the conversion of adsorbed Rh(acac)3 into adsorbed Rh(acac)2 plus adsorbed acac on Rh(211) covered beforehand with 5.6 NH per nm² (1.78 nm² cell, acac: acetylacetonate) was studied in optB88-vdW//rev-vdW-DF2 (remark: the same calculation in rev-vdW-DF2 missed its lab check on clean surfaces' barriers; DFT didn't follow the whole path), where its energy barrier for the surface reaction from the adsorbed initial state equals 1.28 eV.
Within r2SCAN+rVV10//rev-vdW-DF2, the reaction SiI3OCH3* → CH3O* + SiI3* on Si-terminated ZrSi2(021) (axes c < a < b) (remark: the same calculation in rev-vdW-DF2 missed its lab check; the path may rise further; only an estimate, as no saddle converged; further bonds break past the saddle) is found to have an energy barrier for the surface reaction from the adsorbed initial state of 0.22 eV and an apparent activation barrier, referenced to the gas-phase reactant of -0.59 eV.
Ru(CO)₅* → Ru(CO)₄* + CO* on Ru(0001) precovered with 5.0 O atoms/nm² (simulation cell of 1.59 nm² in the surface plane) was studied in r2SCAN+rVV10//rev-vdW-DF2 (remark: the same calculation in rev-vdW-DF2 missed its lab check on clean surfaces' barriers; a ligand is bound by another atom than usual; an adsorbed state may be short-lived), where its energy barrier for the surface reaction from the adsorbed initial state equals 0.03 eV.
Within optB88-vdW//rev-vdW-DF2, adsorbed acetylacetonate decomposing to CH₃C(O)CHC(CH₂)O* + H* on an Al/Ru-terminated RuAl(110) slab (acac: acetylacetonate) (remark: the same calculation in rev-vdW-DF2 missed its lab check) is found to have an energy barrier for the surface reaction from the adsorbed initial state of 0.57 eV.
dissociation of adsorbed SiHCl₃ into SiCl₃* and H* on Si-terminated MoSi₂(112) (tetragonal phase) bearing 4.0 N(CH₃)₂ per nm² (simulation cell of 1.24 nm² in the surface plane) was studied in optB88-vdW//rev-vdW-DF2 (remark: the same calculation in rev-vdW-DF2 missed its lab check on clean surfaces' barriers; the barrier may be too low, as DFT didn't follow the whole path), where its energy barrier for the surface reaction from the adsorbed initial state equals 0.95 eV and its apparent activation barrier, referenced to the gas-phase reactant equals 0.51 eV.
the reaction Ir(Me-amd)(CO)2* → Ir(CH3NC(CH3)NCH2)(CO)2* + H* on Ir(111) precovered with 6.2 CN per nm² (1.61 nm² cell, Me-amd: N,N'-dimethylacetamidinate) was studied in r2SCAN+rVV10//rev-vdW-DF2 (remark: the same calculation in rev-vdW-DF2 missed its lab check on clean surfaces' barriers; the layer rearranges into a higher form than its reference, and a lower one may exist; the search may have missed a lower arrangement of the layer), where its energy barrier for the surface reaction from the adsorbed initial state equals 0.92 eV, its E_a,rev (from separately adsorbed products) equals 0.16 eV and its apparent activation barrier, referenced to the gas-phase reactant equals -2.78 eV.
Within rev-vdW-DF2, the reaction Si2H6* → 2 SiH3* on Ru/Si-terminated CsCl-type RuSi(110) precovered with 7.2 Cl per nm² (simulation cell of 0.97 nm² in the surface plane) (remark: this method missed its lab check on clean surfaces' barriers; the surface itself rearranges; the layer rearranges into a higher form than its reference, and a lower one may exist) is found to have an energy barrier for the surface reaction from the adsorbed initial state of 0.69 eV, an E_a,rev (from separately adsorbed products) of 0.62 eV and a coverage-induced shift of the transition-state energy from its clean-surface value, both relative to the gas phase of 0.78 eV.
Within RPBE//rev-vdW-DF2, the reaction Pt(MeCp)(CH3)3* → Pt(cyclo[C(CH2)CHCHCHCH])(CH3)3* + H* on Pt(111) (remark: the reactant is unbound in this method, so this means little) is found to have an energy barrier for the surface reaction from the adsorbed initial state of 0.97 eV.